| Compound | Symmetry | Theory | Result |
|---|---|---|---|
| Na2Fe3Cl8 | R-3m | DFT-r2SCAN | atomic volume 22.7 Å3/atom |
| B8Se12S3I6 | P63/m | DFT-HSE06 | calculated bandgap energy 2.14 eV |